First-principles data

Au2In2SnBi (R3m), neutral In-on-Au antisite (next to 1 Bi, 6 In and 1 Sn), 24-atom cell, from the pure elements by LDA (remark: doubtful: it includes the strain energy of another functional's geometry) -> defect formation enthalpy ΔHf 0.61 eV
Ba-Sr compound BaSr (P3̄m1, trigonal), (101̄0) slab, 7.4 Å film by r2SCAN+SOC -> calculated Eg 0.00 eV